First-principles data

Within r2SCAN, Ca2Ag2Sn (space group C2/c) is found to have an elastic tensor component C44 of 27.4 GPa, an elastic tensor component C55 of 32.6 GPa, an elastic tensor component C66 of 16.9 GPa, an elastic tensor component C15 of -13.8 GPa, an elastic tensor component C25 of 7.7 GPa and an elastic tensor component C35 of -7.1 GPa.
vanadium(III) oxyfluoride (VOF) (space group P21/c) was studied in r2SCAN+U, where its effective density of states in the valence band at 300 K equals 7.6e+20 cm^-3, its ΔE to next VB (same spin) equals 0.00 eV and its absolute energy difference between the majority- and minority-spin VBMs equals 2.59 eV.